Computed values

| Compound | Case | Theory | Remark | C_Q(¹¹⁵In) [MHz] | Electric field gradient asymmetry parameter |
|---|---|---|---|---|---|
| amorphous form of InGaZnO$_4$ | In atom (bonded to 6 O; 3.61 Å from the defect) at interstitial H (charge +1; as a hydroxyl; nearest metals Ga at 2.6 Å, In at 2.6 Å, Zn at 2.6 Å, Zn at 2.9 Å and Ga at 3.2 Å) | DFT (r2SCAN) | such values missed their lab check, which had only other elements; a learned potential made the glass; includes a lasting rearrangement of the glass | -171 | 0.68 |